compound, space group, method, result
YbIrGe3, No. 107, DFT (r2SCAN), imaginary part of the interband dielectric function at 0.5 eV 70; imaginary part of the interband dielectric function at 0.75 eV 51; imaginary part of the interband dielectric function at 1 eV 36; imaginary part of the interband dielectric function at 1.25 eV 31; imaginary part of the interband dielectric function at 1.5 eV 30; imaginary part of the interband dielectric function at 2 eV 20
Ta5Nb2Ni6, No. 166, DFT (r2SCAN), imaginary part of the interband dielectric function at 3 eV 18; imaginary part of the interband dielectric function at 5 eV 13
LaPtGeSi2, No. 107, DFT (r2SCAN), imaginary part of the interband dielectric function at 3 eV 20; imaginary part of the interband dielectric function at 5 eV 8.2
Yb(NH2)2, No. 141, DFT (r2SCAN), imaginary part of the interband dielectric function at 0.5 eV 4.0; imaginary part of the interband dielectric function at 0.75 eV 1.4; imaginary part of the interband dielectric function at 1 eV 1.2; imaginary part of the interband dielectric function at 1.25 eV 1.6; imaginary part of the interband dielectric function at 1.5 eV 1.9; imaginary part of the interband dielectric function at 2 eV 2.1
Cu5Au2Zn4, No. 12, DFT (r2SCAN), imaginary part of the interband dielectric function at 0.5 eV 125; imaginary part of the interband dielectric function at 0.75 eV 47; imaginary part of the interband dielectric function at 1 eV 19; imaginary part of the interband dielectric function at 1.25 eV 10; imaginary part of the interband dielectric function at 1.5 eV 6.6; imaginary part of the interband dielectric function at 2 eV 4.0
AuHf4N3, No. 194, DFT (r2SCAN), imaginary part of the interband dielectric function at 0.5 eV 98; imaginary part of the interband dielectric function at 0.75 eV 70; imaginary part of the interband dielectric function at 1 eV 54; imaginary part of the interband dielectric function at 1.25 eV 28; imaginary part of the interband dielectric function at 1.5 eV 26; imaginary part of the interband dielectric function at 2 eV 14
Ca2Pd3Al9, No. 63, DFT (r2SCAN), imaginary part of the interband dielectric function at 3 eV 20; imaginary part of the interband dielectric function at 5 eV 5.8
Pt3AlSi5, No. 15, DFT (r2SCAN), imaginary part of the interband dielectric function at 0.5 eV 39; imaginary part of the interband dielectric function at 0.75 eV 29; imaginary part of the interband dielectric function at 1 eV 27; imaginary part of the interband dielectric function at 1.25 eV 18; imaginary part of the interband dielectric function at 1.5 eV 13; imaginary part of the interband dielectric function at 2 eV 8.7
MgV2Ni9, P4/mmm, DFT (r2SCAN), imaginary part of the interband dielectric function at 3 eV 16; imaginary part of the interband dielectric function at 5 eV 6.2
Zr3RuRh2, No. 123, DFT (r2SCAN), imaginary part of the interband dielectric function at 3 eV 14; imaginary part of the interband dielectric function at 5 eV 13
V4IrGaC2, No. 187, DFT (r2SCAN), imaginary part of the interband dielectric function at 3 eV 17; imaginary part of the interband dielectric function at 5 eV 13
ScZr2Ni3, No. 123, DFT (r2SCAN), imaginary part of the interband dielectric function at 0.5 eV 55; imaginary part of the interband dielectric function at 0.75 eV 30; imaginary part of the interband dielectric function at 1 eV 23; imaginary part of the interband dielectric function at 1.25 eV 15; imaginary part of the interband dielectric function at 1.5 eV 11; imaginary part of the interband dielectric function at 2 eV 11
Nb12ZnGa3, Pmmm, DFT (r2SCAN), imaginary part of the interband dielectric function at 0.5 eV 139; imaginary part of the interband dielectric function at 0.75 eV 60; imaginary part of the interband dielectric function at 1 eV 25; imaginary part of the interband dielectric function at 1.25 eV 29; imaginary part of the interband dielectric function at 1.5 eV 31; imaginary part of the interband dielectric function at 2 eV 29
K2CuTe2, No. 12, r2SCAN+rVV10, imaginary part of the interband dielectric function at 3 eV 0.24; imaginary part of the interband dielectric function at 5 eV 5.2
Sr2PdAg3Ga4, No. 115, DFT (r2SCAN), imaginary part of the interband dielectric function at 0.5 eV 68; imaginary part of the interband dielectric function at 0.75 eV 51; imaginary part of the interband dielectric function at 1 eV 39; imaginary part of the interband dielectric function at 1.25 eV 31; imaginary part of the interband dielectric function at 1.5 eV 21; imaginary part of the interband dielectric function at 2 eV 10
YRuZn, No. 62, DFT (r2SCAN), imaginary part of the interband dielectric function at 3 eV 14; imaginary part of the interband dielectric function at 5 eV 5.2
Tl2Te2Se3, No. 12, r2SCAN+rVV10, imaginary part of the interband dielectric function at 3 eV 12; imaginary part of the interband dielectric function at 5 eV 8.2
BaZnBi2, No. 139, r2SCAN+rVV10, imaginary part of the interband dielectric function at 3 eV 15; imaginary part of the interband dielectric function at 5 eV 8.7
HfZr3N4, R-3m, DFT (r2SCAN), imaginary part of the interband dielectric function at 0.5 eV 30; imaginary part of the interband dielectric function at 0.75 eV 7.7; imaginary part of the interband dielectric function at 1 eV 3.3; imaginary part of the interband dielectric function at 1.25 eV 1.8; imaginary part of the interband dielectric function at 1.5 eV 1.0; imaginary part of the interband dielectric function at 2 eV 0.60
Ti2Co4Al3, P-3m1, DFT (r2SCAN), imaginary part of the interband dielectric function at 3 eV 22; imaginary part of the interband dielectric function at 5 eV 8.5
Ti3Zn4, No. 148, DFT (r2SCAN), imaginary part of the interband dielectric function at 3 eV 11; imaginary part of the interband dielectric function at 5 eV 8.7
Nb3AsSe3, No. 176, DFT (r2SCAN), imaginary part of the interband dielectric function at 3 eV 8.0; imaginary part of the interband dielectric function at 5 eV 9.8
Sr3YMg4, No. 123, DFT (r2SCAN), imaginary part of the interband dielectric function at 0.5 eV 75; imaginary part of the interband dielectric function at 0.75 eV 32; imaginary part of the interband dielectric function at 1 eV 17; imaginary part of the interband dielectric function at 1.25 eV 13; imaginary part of the interband dielectric function at 1.5 eV 10; imaginary part of the interband dielectric function at 2 eV 10
Ba2BiAs2, No. 65, r2SCAN+rVV10, imaginary part of the interband dielectric function at 0.5 eV 7.6; imaginary part of the interband dielectric function at 0.75 eV 7.2; imaginary part of the interband dielectric function at 1 eV 6.6; imaginary part of the interband dielectric function at 1.25 eV 6.4; imaginary part of the interband dielectric function at 1.5 eV 7.2; imaginary part of the interband dielectric function at 2 eV 13